With PBE0, we obtain for SnSb4O12 in Pbcn a band gap by PBE0 of 3.91 eV.